First-principles data

We ran PBEsol on KCu₂PSe₄ (I222) (remark: doubtful: the gap is so narrow that the bands may be crossed or inverted) and found that its computed bandgap energy is 0.1 eV.
When Co₂NiAg intermetallic (P2₁/m) is calculated with vdW-DF-cx, the computed bandgap energy is 0.0 eV.
We ran HSE06 on the copper indium bromide CuInBr₄ (C2/m) ((100)-plane biaxial strain: +1.2%) (remark: doubtful: the differences between the cells may be largely numerical noise or rounding) and found that its computed bandgap energy is 1.0 eV.
We ran GW (G0W0 from PBE) on SiO2 (P6222) and found that its computed bandgap energy is 8.7 eV. When SiO2 (amorphous, fused silica) is measured, the band gap is 9.0 eV (298 K).
We ran r2SCAN on La4Sc2O (I4/mmm) and found that its computed bandgap energy is 0.0 eV.
When the indium gallium selenide InGa₂Se₃ (C2/m) (keeping the InGa₂Te₃ lattice) is calculated with HSE06+D3(BJ), the computed bandgap energy is 1.3 eV.
We ran r2SCAN on the lead mercury sulfide PbHgS₂ (P3m1) (keeping the SnHgS₂ lattice) and found that its computed bandgap energy is 0.0 eV.
We ran PBEsol on Zn6Se4TeS (C222) and found that its computed bandgap energy is 1.2 eV.
When Cd₂Hg₂Te₃S (P1) (uniaxial strain ε = -3% along [001]) is calculated with HSE03, the computed bandgap energy is 0.5 eV.
We ran HSE12s on Mn₅Ir₄ intermetallic (I4/mmm) (pressure: 3 GPa) (remark: not the ground state) and found that its computed bandgap energy is 0.0 eV.
We ran r2SCAN0 on Ga₄BSbAs₄ (Imm2) and found that its computed bandgap energy is 1.4 eV.
We ran PBE0@PBE on an atomically thin sheet of ordered W₀.₅Mo₀.₅O₃ (biaxial strain ε∥ = -1%) and found that its computed bandgap energy is 3.4 eV.
When CH₃N₃O₂Se (P1̄) (pressure: 4 GPa) is calculated with DSH, the computed bandgap energy is 6.8 eV.
When ordered Cu₄Sn₀.₅Ge₀.₅ (P422) (uniaxial strain ε = +0.5% along [110]) is calculated with r2SCAN, the computed bandgap energy is 0.0 eV.
We ran rSCAN on Sc6RuTe2 (P-62m) (-2.25% uniaxial strain along [1-100]) and found that its computed bandgap energy is 0.0 eV.
We ran HSEsol on the strontium lutetium bismuth oxide Sr₂LuBiO₆ (C2/m) and found that its computed bandgap energy is 3.4 eV.